Calculated properties

Task: estimate the RPBE//rev-vdW-DF2 result for Rh(CH2CHCH2)3 adsorbed on Rh(211) (remark: the same calculation in rev-vdW-DF2 missed its lab check; some starts fell apart, so it may be short-lived).
Answer: adsorption energy E_ads (negative = bound) -1.69 eV and formation energy, ΔE_form, using solid Rh, CH₄ gas and H₂ gas as references 9.81 eV

Q: What does vdW-DF2 give for EtCOOH adsorbed on bare Ru(0001) (non-dissociative adsorption, θ = 0.99 nm⁻²) (remark: the same calculation in r2SCAN+rVV10 missed its lab check)?
A: The adsorption energy (negative if bound) is -0.72 eV.

Task: estimate the HSE06-D3//r2SCAN+rVV10 result for 1,3-dimethylimidazol-2-ylidene adsorbed on β-Si3N4(0001) with 6.0 F and 6.0 NH per nm² (non-dissociative adsorption, θ = 0.67 nm⁻²) (remark: not checked against measurements).
Answer: adsorption energy (negative if bound) -0.63 eV

Task: estimate the rev-vdW-DF2//r2SCAN+rVV10 result for PF3 adsorbed on α-cristobalite SiO2(101) with 4.9 single silanols per nm² (coverage 0.61 per nm², intact) (remark: the same calculation in r2SCAN+rVV10 missed its lab check).
Answer: adsorption energy (negative if bound) -0.25 eV

Task: estimate the ωB97M-V//r2SCAN+rVV10 result for CH₂ adsorbed on the clean, buckled-dimer Si(100)-p(2×2) surface (non-dissociative adsorption, θ = 0.85 nm⁻²) (remark: the same calculation in r2SCAN+rVV10 missed its lab check).
Answer: adsorption energy (negative if bound) -5.06 eV

Q: What does HSE06-D3//r2SCAN+rVV10 give for H2S adsorbed on chlorinated rutile TiO2(110), with 2.6 terminal Cl and 2.6 bridging Cl per nm² (coverage 0.87 per nm², intact) (remark: not checked against measurements; depends on the slab's thickness)?
A: The adsorption energy (negative if bound) is -1.02 eV.

Q: What does rev-vdW-DF2 give for AlF₃ on Al-terminated RuAl(100) (remark: this method missed its lab check)?
A: The adsorption energy E_ads (negative = bound) is -2.72 eV and the formation energy, ΔE_form, using solid Al, HF gas and H₂ gas as references is -6.44 eV.

Task: estimate the rev-vdW-DF2 result for MoOCl₄ adsorbed on Mo(110) already carrying 10.7 H adatoms per square nanometre (surface cell area 1.12 nm²) (remark: this method missed its lab check on clean surfaces; an adsorbed state may be short-lived; it may split as it lands).
Answer: adsorption energy E_ads (negative = bound) -4.47 eV and E_ads − E_ads(clean surface), positive if weaker 1.61 eV

Q: What does RPA@PBEsol//r2SCAN+rVV10 give for SiH₄ adsorbed on aminated monoclinic HfO₂ (001) with surface densities of 3.8 bridging NH₂ and 3.8 bridging OH per nm² (non-dissociative adsorption, θ = 0.95 nm⁻²) (remark: not checked against measurements; the surface is metastable, as it has a lower form)?
A: The adsorption energy (negative if bound) is -0.21 eV.

Q: What does HSE06-D3//r2SCAN+rVV10 give for ZrCl4 adsorbed on amorphous InGaZnO4 with 6.9 OH per nm² (coverage 0.86 per nm², intact) (remark: not checked against measurements; one small patch, and a learned potential made the glass; the surface is metastable, as it has a lower form; a bond of the surface opens)?
A: The adsorption energy (negative if bound) is -3.13 eV.

Task: estimate the r2SCAN+rVV10 result for Mo(NMe2)4 adsorbed on TiN(111), with a full layer of NH in the places of the next N (non-dissociative adsorption, θ = 1.08 nm⁻²) (remark: not checked against measurements; an idealized termination).
Answer: adsorption energy (negative if bound) -0.75 eV

Q: What does HSE06-D3//r2SCAN+rVV10 give for SiMe3Cl adsorbed on amorphous Al2O3 with 7.2 OH per nm² (non-dissociative adsorption, θ = 0.90 nm⁻²) (remark: not checked against measurements; one small patch, and a learned potential made the glass; the surface is metastable, as it has a lower form; at best metastable, as a reacted form is lower in r2SCAN+rVV10)?
A: The adsorption energy (negative if bound) is -0.84 eV.